Computed values

[B3LYP-D4/C-PCM with no outer waters] [BiCl(H₂O)₇]²⁺(aq), triangular dodecahedron, spin multiplicity 1: bond length d(Bi-Cl) = 2.633 angstrom, shortest Bi–O(water) distance = 2.503 angstrom, d_max(Bi–OH2) = 2.683 angstrom